DFT results

With r2SCAN+rVV10, we obtain for the reaction Ru(tmm)(CO)3 → Ru(tmm)(CO)2* + CO* (Ru(tmm)(CO)3 = tricarbonyl(trimethylenemethane)ruthenium) at a full inhibitor layer of pyridine (bound by pyridine → C5H4N* + ½ H2; 4.2 per nm²) on pristine Pt(111) (simulation cell cross-section 1.67 nm²) (remark: an unconfirmed saddle) a transition-state Ru–C distance (reacting atoms) of 3.59 angstrom and a transition-state C–Pt distance (reacting atoms) of 4.20 angstrom.
Calculations on the reaction Ru(tmm)(CO)3 → Ru(tmm)(CO)2* + CO* (Ru(tmm)(CO)3 = tricarbonyl(trimethylenemethane)ruthenium) at a full inhibitor layer of butanethiol (bound by BuSH → C4H9S* + ½ H2; 5.9 per nm²) on pristine Cu(100) (simulation cell cross-section 1.01 nm²) with r2SCAN+rVV10 (remark: a surface atom is drawn up, over an unknown barrier; an unconfirmed saddle) yield a transition-state Ru–C distance (reacting atoms) of 2.76 angstrom, a transition-state Ru–Cu distance (reacting atoms) of 2.48 angstrom and a transition-state C–Cu distance (reacting atoms) of 1.81 angstrom.
With r2SCAN+rVV10, we obtain for the reaction Ru(tmm)(CO)3 → Ru(tmm)(CO)2* + CO* (Ru(tmm)(CO)3 = tricarbonyl(trimethylenemethane)ruthenium) at a full inhibitor layer of butanethiol (bound by BuSH → C4H9S* + H*; 2.5 per nm²) on clean (100)-oriented TiC surface (simulation cell cross-section 1.21 nm²) (remark: an unconfirmed saddle) a transition-state Ru–C distance (reacting atoms) of 3.05 angstrom and a transition-state C–Ti distance (reacting atoms) of 2.68 angstrom.
With r2SCAN+rVV10, we obtain for the reaction Ru(tmm)(CO)3 → Ru(tmm)(CO)2* + CO (Ru(tmm)(CO)3 = tricarbonyl(trimethylenemethane)ruthenium) at a full inhibitor layer of butanethiol (bound by BuSH + NH2* → C4H9S* + NH3; 3.4 per nm²) on Si(100)-(2×1), with one NH2 and one H on each dimer, and every NH2 on the same side of the row (1.18 nm² cell) a transition-state Ru–C distance (reacting atoms) of 3.28 angstrom, a transition-state Ru–H distance (reacting atoms) of 2.60 angstrom, a transition-state Ru–Si distance (reacting atoms) of 4.08 angstrom and a transition-state Si–H distance (reacting atoms) of 1.52 angstrom.
With r2SCAN+rVV10, we obtain for the reaction RuCpEt(CO)2 → Ru(C5H5)Et(CO)* + CO* (RuCpEt(CO)2 = dicarbonyl(cyclopentadienyl)(ethyl)ruthenium) at a full inhibitor layer of acetic acid (bound by AcOH → C2H3O2* + ½ H2; 5.6 per nm²), less one molecule per cell, on clean (100)-oriented TiN surface (simulation cell cross-section 1.78 nm²) a transition-state Ru–C distance (reacting atoms) of 2.87 angstrom and a transition-state C–Ti distance (reacting atoms) of 2.13 angstrom.
With r2SCAN+rVV10, we obtain for the reaction Ru(tmm)(CO)3 → Ru(tmm)(CO)2* + CO* (Ru(tmm)(CO)3 = tricarbonyl(trimethylenemethane)ruthenium) at a full inhibitor layer of (tert-butyl)(dimethylamino)dimethylsilane (bound by SiMe2(tBu)(NMe2) → SiC8H20N* + ½ H2; 1.9 per nm²), less one molecule per cell, on pristine Ru(0001) (simulation cell cross-section 1.57 nm²) (remark: an unconfirmed saddle) a TS Ru···C distance, shorter reacting contact of 2.33 angstrom, a longer of the two reacting Ru-C distances at the TS of 2.54 angstrom and a reacting Ru-Ru distance at the TS of 2.81 angstrom.